When thermal, non-plasma ALD of ruthenium films on Ru(10-11) from the pentadienyl precursor Ru(dmpd)2, O2 and H2 in sequence (doses: 10 Pa for 2 s then 100 Pa for 10 s then 100 Pa for 10 s, with 5 s purges, dmpd: 2,4-dimethylpentadienyl) is calculated with a mean-field microkinetic model on optB88-vdW//rev-vdW-DF2 (worse than guessing on published processes) (remark: this model missed its lab check; the model has no sink for the precursor's carbon, so any that stays limits growth; no sign that the precursor is stable; saturation is unsure, as dense layers rebuild the surface), the highest temperature of the ALD window (scanned from 50 to 400 °C) is 400 °C.
We ran a mean-field microkinetic model on r2SCAN+rVV10//rev-vdW-DF2 (worse than guessing on published processes) on thermal ALD of iridium on Ir(211) from (1,5-cyclooctadiene)(cyclopentadienyl)iridium and O3 (doses: 10 Pa for 2 s then 100 Pa for 10 s, with 5 s purges, cod: 1,5-cyclooctadiene) (remark: this model missed its lab check; every site acts as a step edge in the model; the precursor already loosens a ligand as it lands; the model has no sink for the precursor's carbon, so any that stays limits growth; no sign that the precursor is stable; crowding rests on a rough rule; saturation is unsure, as dense layers rebuild the surface) and found that its highest temperature of the ALD window (scanned from 50 to 400 °C) is 400 °C.